PBEsol predicts that orthorhombic Cu3Co (space group Immm) has a calculated band gap of 0.00 eV.
HSE06 gives orthorhombic AlCoAg14 (space group Cmmm) a calculated band gap of 0.00 eV.
HSE06 gives triclinic CuAg3C4N4S4 (space group P1) a calculated band gap of 3.33 eV.
LDA predicts that tetragonal Li2SrGeSe4 (space group I-42m) (under 0.5 GPa) has a calculated band gap of 1.00 eV.